Simulation summary

When a Ga atom (bonded to 4 O; 3.96 Å from the defect) at interstitial H (charge -1; as a hydroxyl; nearest metals Zn at 2.6 Å, Zn at 2.7 Å, In at 2.7 Å, Ga at 3.0 Å and Zn at 3.2 Å) in non-crystalline In–Ga–Zn oxide with [In]:[Ga]:[Zn] = 2:1:2 is calculated with r²SCAN (remark: such values missed their lab check; a learned potential made the glass; it may ionize in a larger cell; metals trap two of the electrons, and in HSE06 such forms are almost never as stable as charge +1; includes a lasting rearrangement of the glass), the C_Q (e²qQ/h) of ⁷¹Ga is 28.4 MHz and the electric-field-gradient (EFG) asymmetry η is 0.16. We ran r²SCAN on a Ga atom (bonded to 5 O; to 4 O without the defect; 3.34 Å from the defect) at an O vacancy with one H 3.3 Å away (charge -1; as H on metal; the missing O was bonded to 2 Ga and 1 Zn; the metals nearest to the vacant site are In at 1.5 Å, Ga at 1.8 Å, Zn at 2.1 Å, In at 3.2 Å and Ga at 3.3 Å) in non-crystalline In–Ga–Zn oxide with [In]:[Ga]:[Zn] = 1:2:1 (remark: such values missed their lab check; a learned potential made the glass; metals trap two of the electrons, and in HSE06 such forms are almost never as stable as charge +1) and found that its C_Q (e²qQ/h) of ⁷¹Ga is 12.0 MHz and its electric-field-gradient (EFG) asymmetry η is 0.70. When a Ga atom (with a share of the trapped electrons; neighbours O at 1.87, 1.97 and 2.11 Å; nearest metal In at 2.64 Å; 1.78 Å from the defect) at an O vacancy (charge 0; the missing O was bonded to 2 In and 1 Ga; nearest metals In at 1.6 Å, Ga at 1.8 Å, In at 2.7 Å, Ga at 3.0 Å and Ga at 3.3 Å) in amorphous indium-gallium oxide (1:2 In:Ga) is calculated with r²SCAN (remark: such values missed their lab check; a learned potential made the glass), the C_Q (e²qQ/h) of ⁷¹Ga is -34.8 MHz and the electric-field-gradient (EFG) asymmetry η is 0.35. When a Ga atom (with a share of the trapped electrons; neighbours O at 1.94, 1.94 and 2.02 Å; nearest metal Zn at 2.43 Å; 1.6 Å from the defect) at an O vacancy holding one H (charge -1; as H on metal; the missing O was bonded to 1 Ga and 2 Zn; nearest metals Zn at 1.5 Å, Ga at 1.6 Å, Zn at 1.9 Å, Ga at 3.2 Å and Zn at 3.2 Å) in amorphous gallium-zinc oxide (1:2 Ga:Zn) is calculated with r²SCAN (remark: such values missed their lab check; a learned potential made the glass; metals trap two of the electrons, and in HSE06 such forms are almost never as stable as charge +1), the C_Q (e²qQ/h) of ⁷¹Ga is -28.3 MHz and the electric-field-gradient (EFG) asymmetry η is 0.79. When a Ga atom (bonded to 5 O at 1.86 to 2.09 Å) in non-crystalline In–Ga–Zn oxide with [In]:[Ga]:[Zn] = 1:4:1 (defect-free quenched configuration #8) is calculated with r2SCAN with semicore states (remark: such values missed their lab check; a learned potential made the glass), the C_Q (e²qQ/h) of ⁷¹Ga is 16.1 MHz. We ran r2SCAN with semicore states on a Ga atom (bonded to 5 O at 1.82 to 2.20 Å) in amorphous gallium-zinc oxide (5:1 Ga:Zn) (defect-free quenched configuration #4) (remark: such values missed their lab check; a learned potential made the glass) and found that its C_Q (e²qQ/h) of ⁷¹Ga is 25.8 MHz. When a Ga atom (with a share of the trapped electrons; neighbours O at 1.82, 1.90 and 2.01 Å; nearest metal Ga at 2.48 Å; 1.53 Å from the defect) at an O vacancy with one H 2.6 Å away (charge -1; as H on metal; the missing O was bonded to 4 Ga; the metals nearest to the vacant site are Ga at 1.5 Å, Ga at 1.8 Å, Ga at 2.3 Å, Ga at 2.3 Å and Ga at 3.3 Å) in amorphous Ga2O3 (a-Ga2O3) is calculated with HSE06 on r2SCAN geometries (remark: such values missed their lab check; a learned potential made the glass; metals trap two of the electrons), the C_Q (e²qQ/h) of ⁷¹Ga is -33.5 MHz and the electric-field-gradient (EFG) asymmetry η is 0.37. We ran r²SCAN on a Ga atom (bonded to 6 O; 2.62 Å from the defect) at interstitial H (charge +1; as a hydroxyl; nearest metals Ga at 2.4 Å, In at 2.6 Å, Ga at 2.6 Å, In at 2.9 Å and In at 2.9 Å) in non-crystalline In–Ga–Zn oxide with [In]:[Ga]:[Zn] = 3:1:1 (remark: such values missed their lab check; a learned potential made the glass; the sign means little, as η is near 1) and found that its C_Q (e²qQ/h) of ⁷¹Ga is -16.3 MHz and its electric-field-gradient (EFG) asymmetry η is 0.91.